Crystal	Symmetry	Case	Theory	Remark	Result
Ta2N	P-31m	Sb substituting for Ta, 1 in 18	rev-vdW-DF2	doubtful: it includes the strain energy of another functional's geometry	substitution energy 4.66 eV
Al3InP2Sb2	R3m, No. 160	(11-20)-oriented surface, 8.4 Å thick layer	r²SCAN	-	surface energy γ 0.62 J/m^2
La5In3	C2/c	neutral In vacancy (next to 2 In and 8 La), 32-atom cell	GGA-PBEsol	-	DOS within ~0.4 eV of EF 1.255 states/eV per atom
WIr2Al	P4/mmm	-	GGA-PBEsol	-	lowest ω_opt(Γ) (< 0 if imaginary) 114.3 1/cm
D019 Ir3Mo	-	In incorporated on the Mo sublattice, on 1 of 6 sublattice sites	r²SCAN	-	a-axis lattice constant 5.524 angstrom; lattice parameter c 4.425 angstrom; doped-site bond distance d_avg, averaged over the 12 nearest neighbours 2.795 angstrom; relative variation of the volume per atom 1.131 %
BiIrTh	F-43m, No. 216	-	GGA-PBEsol	-	GH 46.43 GPa; E_VRH 123.7 GPa; elastic constant C11 209.2 GPa; elastic constant C12 78.91 GPa; elastic constant C44 36.93 GPa; Poisson's ratio νH in the Hill approximation 0.332
AlCu2Pt	C2/m, No. 12	neutral Cu antisite on the Al site, 36-atom host supercell	HSE	-	DOS within ~0.4 eV of EF 0.236 states/eV per atom
Al2FeMn	Cmcm, No. 63	(110)-oriented surface, 4.1 Å thick layer	HSE	doubtful	WF 4.32 eV
Ga2InTe4	I-42m, No. 121	-	r²SCAN	-	formation energy -0.33 eV/atom
GePdZr	Pnma, No. 62	-	MACE-MPA-0 (machine-learned potential)	-	volume 17.4 Å3/atom
Co4InSe8	F-43m, No. 216	neutral In antisite on the Co site, 26-atom cell, chemical potentials of the pure elements	r²SCAN	-	energy of formation -0.11 eV
In3Te3Y10	P-62m, No. 189	neutral Te vacancy, 32-atom cell, chemical potentials of the pure elements	PET-OMAD-S (machine-learned potential)	-	energy of formation 4.14 eV
AgAuMn	I4mm, No. 107	(110)-oriented surface, 9.4 Å thick layer	HSE	-	WF 4.33 eV
Ag8Cu	P-1, No. 2	(001)-oriented surface, 18.3 Å thick layer	r2SCAN+D3(BJ)-ATM	doubtful: it includes the strain energy of another functional's geometry	surface energy γ 1.30 J/m^2
C3Mo2Nb	P-62c, No. 190	-	HSE	-	vL (polycrystal) 8.702 km/s; transverse wave speed cT in a polycrystalline solid 5.022 km/s; Debye temperature (elastic) 757.8 K
Ag3Mg3Zn2	Immm, No. 71	(100)-oriented surface, 8.3 Å thick layer	PET-OMat-S (machine-learned potential)	-	surface energy γ 0.91 J/m^2